First-principles data

VASP (PBEsol) gives the B-containing Σ = 5 (310) CSL boundary in Co a grain-boundary segregation energy E_seg of -1.69 eV per solute, a strengthening/embrittling energy (positive if embrittling) of -0.664 eV per solute, a segregation energy of the least favorably bound solute of -1.69 eV and a grain boundary expansion of 0.389 Å. DFT-PBE predicts that a Σ3(112) boundary of Nb containing two C solutes has a grain-boundary segregation energy E_seg of -0.501 eV per solute, a strengthening/embrittling energy (positive if embrittling) of -0.281 eV per solute and a segregation energy of the least favorably bound solute of -0.643 eV. DFT-PBE predicts that the Ni-doped V Σ3(111) grain boundary has a grain-boundary segregation energy E_seg of -0.349 eV per solute, a strengthening/embrittling energy (positive if embrittling) of -0.082 eV per solute, a segregation energy of the least favorably bound solute of -0.349 eV and a grain boundary expansion of 0.459 Å. DFT-PBE predicts that the Zr-containing Σ = 5 (310) CSL boundary in Ni has a grain-boundary segregation energy E_seg of -1.95 eV per solute, a strengthening/embrittling energy (positive if embrittling) of -0.920 eV per solute and a segregation energy of the least favorably bound solute of -1.95 eV. DFT-PBE gives the B-containing Σ = 5 (310) CSL boundary in Cu a grain-boundary segregation energy E_seg of -1.33 eV per solute, a strengthening/embrittling energy (positive if embrittling) of -0.710 eV per solute, a segregation energy of the least favorably bound solute of -1.33 eV and a grain boundary expansion of 0.477 Å. Our DFT code (PBE) predicts that the Σ = 5 (210) CSL boundary in Ta with C and N segregants has a grain-boundary segregation energy E_seg of -0.857 eV per solute and a strengthening/embrittling energy (positive if embrittling) of -0.843 eV per solute. Our DFT code (PBE) gives the Σ5(100) twist GB in Ni with co-segregated B and Bi a grain-boundary segregation energy E_seg of -1.38 eV per solute and a strengthening/embrittling energy (positive if embrittling) of 0.543 eV per solute.